First-principles data

Calculations on Ag4Ru4O13 in P2/c, no. 13 with r2SCAN yield a bulk modulus K of 147 GPa. With HSE06, we obtain for Be2TeSe in Pna21 (carriers: holes) a smallest eigenvalue of the HSE06 hole effective mass tensor of 0.40 m_0, a HSE06 hole effective mass along the heaviest direction of 1.04 m_0, an assured HSE06 hole DOS effective mass of 0.49 m_0, a N_v*K* for holes (HSE06) of 0.9, an assured N_v*K* for holes (HSE06) of 0.9 and a minimum same-k energy spacing between the topmost valence band and the next near the valence band maximum in HSE06 of 0.12 eV. Calculations on ScMoO3 in Pnma, no. 62 with r2SCAN yield a magnetic moment per atom of 0.00 μB per atom. Calculations on ThCu in Cmcm, no. 63 with r2SCAN yield a mean atomic volume of 22.7 Å^3/atom.